{"compound": "Sr4Hf3O10", "space_group": "I4/mmm", "system": "-0.5% biaxial strain in the (110) plane", "method": "DFT-r2SCAN", "theoretical band gap [eV]": 4.27}